First-principles data

DFT (PBE) gives a neutral P vacancy (site 6 of 6) in InGaP2 (P3m1) (36-atom cell) (remark: doubtful) a total magnetization of the cell of 0.334 μ_B and a largest local magnetic moment (spin contribution) of 0.036 μ_B.